First-principles data

When a surface Ir atom (bonded to 9 Ir, and to Cl of the adsorbate; level with the adsorbate-free surface's top heavy atom; one of 4 alike) beside reacted SiMe2Cl2 (split into C2H6ClSi (on Ir) and Cl (on Ir)) on bare (111)-oriented iridium surface (surface concentration Γ = 0.98 nm⁻²) is calculated with PBEsol ΔSCF on r²SCAN+rVV10 geometries (remark: its lab check passed, but had no case like this; other products may be lower), the Ir 4f7/2 BE (vs. E_F, one-point calibration to experiment) is 60.45 eV and the ΔBE(Ir 4f7/2) vs. the substrate peak is -0.36 eV.